Simulation summary

1. inverse perovskite Yb$_{3}$SnO: r2SCAN meta-GGA real part of the dielectric function at 633 nm 5.3, imaginary part of the dielectric function at 633 nm 11
2. triclinic C$_{10}$H$_{13}$CuN$_{3}$O$_{6}$ [P-1]: r2SCAN+rVV10 first-neighbor distance r(H–O) 0.98 Å, first-neighbor distance r(N–H) 1.02 Å, first-neighbor distance r(H–C) 1.08 Å, first-neighbor distance r(C–O) 1.25 Å, first-neighbor distance r(N–C) 1.28 Å, smallest carbon–carbon separation d$_{min}$ 1.38 Å
3. ErFe2Si2 [I4/mmm]: r2SCAN meta-GGA CIE L* 73, color coordinate a* -1, CIELAB b* (+ yellow, − blue) 7, CIE 1976 a,b chroma 7
4. monoclinic La$_{6}$GeTe$_{5}$ [C2/m]: r2SCAN+rVV10 elastic modulus c$_{46}$ 23.3 GPa